Calculated properties

Task: estimate the r2SCAN result for non-polar orthorhombic (Pbcn) HfO2 with N on 9.38% of the anion sites and compensating vacancies on 4.69% of the O sites (stress-free, Hf32O55N6 cell) (remark: not checked against measurements).
Answer: energy relative to the polar Pca21 phase 124.3 meV per formula unit

Task: estimate the harmonic transition-state theory on optB88-vdW//rev-vdW-DF2 result for the decomposition of surface-bound CHC to surface-bound C2 and hydrogen adatom on Mo(111) (remark: the same calculation in rev-vdW-DF2 missed its lab check on barriers).
Answer: log10 of the forward rate constant in s⁻¹ (200 °C) 9.1, log10 of the forward rate constant in s⁻¹ (300 °C) 9.8, log10 of the forward rate constant in s⁻¹ (400 °C) 10.3 and log10 of the backward rate constant in s⁻¹ (300 °C, per site at unit coverages) 5.9

Task: estimate the HISS result for Sc_Hf in monoclinic HfO2 [P21/c] (net spin 1 μB at charge 0 and 0 μB at charge -1) (remark: the same atoms are lower as another defect; from an extrapolated curve; such values missed their lab check).
Answer: relaxation energy (charge 0, from the geometry of charge -1) 1.36 eV and Huang Rhys factor (charge 0, from the geometry of charge -1) 39

Q: What does a collision-limit estimate on ωB97M(2)//PBE0-D3(BJ) give for the gas-phase reaction Cr(guan)3 → Cr(guan)2 + guan (guan: N,N'-diisopropyl-2-dimethylamidoguanidinato) (remark: not checked against measurements)?
A: The log10 of an upper bound on the high-pressure rate constant in s⁻¹ (200 °C) is -7.3, the log10 of an upper bound on the high-pressure rate constant in s⁻¹ (300 °C) is -2.1 and the log10 of an upper bound on the high-pressure rate constant in s⁻¹ (400 °C) is 1.5.

Task: estimate the transition-state theory on RPBE//r²SCAN+rVV10 result for the reaction PH3(g) → PH2* + H* (dissociative adsorption) at the two atoms of one dimer (bare Ge and bare Ge) on otherwise chlorine-terminated Ge(001) 2x1 surface (2.56 nm² cell) (remark: r2SCAN+rVV10 missed its lab check on barriers).
Answer: log10 of the rate of crossing the barrier in s⁻¹ (from the gas at 1 Torr, per free site, 400 °C) -0.8, log10 of the rate of crossing the barrier in s⁻¹ (from the gas at 1 Torr, per free site, 500 °C) -0.4, log10 of the rate constant of crossing the barrier in s⁻¹ (from the adsorbed state, 300 °C) 3.1, log10 of the rate constant of crossing the barrier in s⁻¹ (from the adsorbed state, 400 °C) 4.5 and log10 of the rate constant of crossing the barrier in s⁻¹ (from the adsorbed state, 500 °C) 5.5

Q: What does ωB97M-V/C-PCM//B3LYP-D4 give for the aqueous hydrolysis of the silicon model compound SiH2(SiH3)-SiH3 at the Si-Si bond (3 further explicit waters, in pure water, direct path with no adduct) (remark: this method missed its lab check; the change with temperature is unreliable)?
A: The log10 of the Eyring rate per bond in s⁻¹ (80 °C, in pure water) is -9.4 and the log10 of the Eyring rate per bond in s⁻¹ (160 °C, in pure water) is -6.7.

Task: estimate the HSE06 result for a nearest-neighbor Sb_Si–N_i pair in diamond cubic Si (charge +1, spin 1/2, about Cs symmetry, nucleus: Si with 1 N at 1.73 Å and 2 Si at 2.29 Å, with the most spin) (remark: sensitive to the k-mesh; the isotropic part lacks core polarization).
Answer: isotropic ²⁹Si hyperfine coupling a -149 MHz and axial ²⁹Si hyperfine coupling b (A∥ = a + 2b) -49.0 MHz

Q: What does r²SCAN+rVV10 give for polar orthorhombic (Pca21) ZrO2 with Sr on 3.12% of the cation sites and compensating vacancies on 1.56% of the O sites ((111) film at 0% biaxial strain, one quasi-random Zr31SrO63 cell)?
A: The volume per cation site is 34.15 Å³, the mean polar displacement of the anions from their fluorite sites is 0.282 Å and the mean in-plane stress (positive if tensile) is 0.0 GPa.